Computed values

The reaction O-Hf(NEtMe)3* + H2 → O-HfH(NEtMe)2* + HNEtMe (co-reactant's ligand exchange; following O-H* + Hf(NEtMe)4 → O-Hf(NEtMe)3* + HNEtMe; the grafted Hf is bonded to one O and one OH of the surface) on hydroxylated α-cristobalite SiO$_2$(101) with 4.9 single silanols per nm² (periodic surface cell, 1.63 nm²) was studied in rev-vdW-DF2//r2SCAN+rVV10 (remark: not checked against measurements), where its pre-reaction adsorption energy, negative when bound equals -0.10 eV, its E(separated products) − E(separated reactants) equals 1.05 eV, its ΔE$_{rxn}$ from the separated reactants to the separated products, at the most favourable site found equals 0.92 eV, its reaction energy from separated reactants to adsorbed products, before desorption equals 0.38 eV and its ΔE$_{des}$ of the gaseous product equals 0.68 eV.

The etch step (*Si)3Si• + HCl(g) → (*Si)3SiCl + H(g) (the dangling bond taking Cl from HCl) on H/Si(111) at a coverage of one H on every top-layer Si atom (supercell cross-section 1.15 nm²) was studied in HSE06-D3(BJ)//r2SCAN+rVV10 with a CCSD(T) cluster correction (remark: not checked against measurements), where its initial-state adsorption energy E$_{ad}$ (negative for binding) equals -0.11 eV, its net energy change from isolated reactants to isolated products equals 0.29 eV, its reaction energy from separated reactants to adsorbed products equals 0.30 eV and its E$_{des}$ of the gaseous product equals -0.01 eV.

Within RPBE//r2SCAN+rVV10, the reaction PH3(g) → PH2* + H* (dissociative adsorption; PH2 goes to the Si atom and H to the C atom) at an atom of a step's edge and the lower terrace's nearest (bare Si and bare C) on stepped (000-1) surface of 4H-SiC (bilayer step height), all other surface sites capped by H (periodic surface cell, 2.62 nm²) (remark: not checked against measurements) is found to have a pre-reaction adsorption energy, negative when bound of -0.66 eV and a reaction energy from separated reactants to product of -2.93 eV.

The reaction O-Hf(NMe2)3* + H2O → O-Hf(NMe2)2(OH)* + HNMe2 (co-reactant's ligand exchange; following O-H* + Hf(NMe2)4 → O-Hf(NMe2)3* + HNMe2; the grafted Hf is bonded to one O and one OH of the surface) on amorphous InGaZnO4 with 6.9 OH per nm² (1.16 nm² cell) was studied in HSE06-D3(BJ)//r2SCAN+rVV10 (remark: not checked against measurements; one patch of a glass that a learned potential made), where its pre-reaction adsorption energy, negative when bound equals -1.07 eV and its ΔE$_{rxn}$ from the separated reactants to the separated products, at the most favourable site found equals -1.04 eV.